Ir3Ge7(100) [Im-3m] deposited on LiBr(100) [Fm-3m] by r2SCAN+rVV10 => minimum distance across the interface d_min 2.64 Å, interface dipole potential 0.89 eV
R-3c Ti2O3(01-12) on Pmc21 AlInN2(010) [wurtzite (10-10)] by r2SCAN+rVV10 => minimum distance across the interface d_min 1.91 Å, interface dipole potential -0.74 eV
MoP(0001) [P-6m2] deposited on MnO2(110) [P4_2/mnm] by r2SCAN+rVV10 => minimum distance across the interface d_min 1.89 Å, interface dipole potential -2.71 eV
TiC(100) [Fm-3m] deposited on ZnP2(001) [P4_32_12] by r2SCAN+rVV10 => minimum distance across the interface d_min 1.78 Å, interface dipole potential 0.44 eV
P4/nmm ZrSiS(001) on I-42d AgGaSe2(101) by r2SCAN+rVV10 => minimum distance across the interface d_min 2.71 Å, interface dipole potential -0.09 eV
TiB(101) [Pnma] deposited on ZnS(10-10) [P6_3mc] [4H polytype] by r2SCAN+rVV10 => minimum distance across the interface d_min 2.30 Å, interface dipole potential -0.71 eV
I4/mcm CuAl2(110) on P63/mmc WS2(0001) by r2SCAN+rVV10 => minimum distance across the interface d_min 2.60 Å, interface dipole potential -0.05 eV
Ni3Ge(111) [Pm-3m] deposited on TeO2(101) [P4_12_12] by r2SCAN+rVV10 => minimum distance across the interface d_min 1.98 Å, interface dipole potential 0.45 eV
TiW(110) [Fd-3m] [bcc (110)] deposited on HgCdO2(100) [C2/m] by r2SCAN+rVV10 => minimum distance across the interface d_min 1.81 Å, interface dipole potential -0.02 eV
YZn(110) [Pm-3m] deposited on CaSc2O4(101) [Pnma] by r2SCAN+rVV10 => minimum distance across the interface d_min 2.06 Å, interface dipole potential 1.12 eV
C2/c Cu6Sn5(001) on P4/mmm K2PdCl4(201) by r2SCAN+rVV10 => minimum distance across the interface d_min 2.28 Å, interface dipole potential 0.10 eV
Pa-3 PdAs2(100) on R-3m CuCrO2(1-102) by r2SCAN+rVV10 => minimum distance across the interface d_min 2.53 Å, interface dipole potential 0.60 eV
Cr(110) [Im-3m] deposited on ZnSnP2(110) [I-42d] by r2SCAN+rVV10 => minimum distance across the interface d_min 2.34 Å, interface dipole potential 0.77 eV
PtIn2(110) [Fm-3m] deposited on ScPdSb(110) [F-43m] by r2SCAN+rVV10 => minimum distance across the interface d_min 2.73 Å, interface dipole potential 0.46 eV
P-3m1 Ni2In3(10-10) on R-3m CdCN2(01-12) by r2SCAN+rVV10 => minimum distance across the interface d_min 1.99 Å, interface dipole potential 0.06 eV
VIr3(110) [Pm-3m] deposited on MgSiN2(010) [Pna2_1] by r2SCAN+rVV10 => minimum distance across the interface d_min 1.79 Å, interface dipole potential 0.61 eV
PaN(100) [Fm-3m] deposited on SiO2(001) [P4_12_12] by r2SCAN+rVV10 => minimum distance across the interface d_min 2.26 Å, interface dipole potential -3.11 eV
Pmmn Ag3Sn(100) on R-3m SrZrN2(10-14) by r2SCAN+rVV10 => minimum distance across the interface d_min 2.18 Å, interface dipole potential 1.87 eV
P6/mmm YSi2(10-11) on Pnma LaFeO3(100) by r2SCAN+rVV10 => minimum distance across the interface d_min 1.71 Å, interface dipole potential 0.11 eV
P63/mmc AuSn(10-10) on Cmcm BaPdS2(110) by r2SCAN+rVV10 => minimum distance across the interface d_min 2.80 Å, interface dipole potential 1.24 eV
NiS(02-21) [R3m] deposited on BaSrTi2O6(110) [I4mm] [perovskite (100)] by r2SCAN+rVV10 => minimum distance across the interface d_min 1.86 Å, interface dipole potential 1.01 eV
Cu3Al(001) [Pmmn] deposited on AgCoO2(0001) [P6_3/mmc] by r2SCAN+rVV10 => minimum distance across the interface d_min 2.55 Å, interface dipole potential 0.47 eV
P4/mmm MnIr(110) on P-3m1 La2O3(01-11) by r2SCAN+rVV10 => minimum distance across the interface d_min 1.89 Å, interface dipole potential 1.78 eV
CuAl2(110) [I4/mcm] deposited on Sc2Si2O7(010) [C2/m] by r2SCAN+rVV10 => minimum distance across the interface d_min 1.85 Å, interface dipole potential 1.98 eV